First-principles data

Within r2SCAN+U, Cu1 Fe1 Lu1 O5 Sr1 (P4mm, #99) is found to have a site magnetic moment (max.) of 3.72 μ_B, a magnetisation μ0M of 0.00 T and a ferromagnetic stabilization energy relative to the lowest competing magnetic order of -127 meV per magnetic atom.
Ac2 Ni2 O5 (P4/mmm, #123) was studied in r2SCAN+U, where its site magnetic moment (max.) equals 1.53 μ_B, its magnetisation μ0M equals 0.00 T and its ferromagnetic stabilization energy relative to the lowest competing magnetic order equals -131 meV per magnetic atom.
PbMnF6 (Fm-3m) was studied in r²SCAN, where its site magnetic moment (max.) equals 2.47 μ_B, its magnetisation μ0M equals 0.00 T and its ferromagnetic stabilization energy relative to the lowest competing magnetic order equals -3 meV per magnetic atom.
Co2 Pt1 (Cmcm, #63) was studied in GGA-PBE, where its site magnetic moment (max.) equals 1.86 μ_B, its magnetisation μ0M equals 1.21 T, its absolute value of the spin polarization at EF equals 59 % and its ferromagnetic stabilization energy relative to the lowest competing magnetic order equals 119 meV per magnetic atom.